First-principles data

Q: What does GGA-PBEsol give for a two-dimensional structure of CdI₂?
A: The VBM depth below vacuum is 6.29 eV.

Task: estimate the GLLB-SC result for trigonal Ge₂Y₂Te₅ (space group P3̄m1) (under uniaxial strain of -0.5% in the [11̄00] direction).
Answer: m_e* 0.46 m_0

Task: estimate the GGA-PBEsol result for hexagonal LiNbBr₃ (space group P6₃/mmc).
Answer: ρ 3.526 g cm⁻³, mean NN distance 2.498 Å, lattice parameter a 8.261 Å, c-axis lattice parameter 5.411 Å and Br-site bond distance averaged over the first neighbor shell 2.452 Å

Task: estimate the r²SCAN result for tetragonal CaRuO₃ (space group I4/mcm).
Answer: DOS within ~0.4 eV of E_F 0.323 states/eV per atom, DOS spin polarization near E_F -87.95 % and max. atomic spin moment m_s 1.438 μB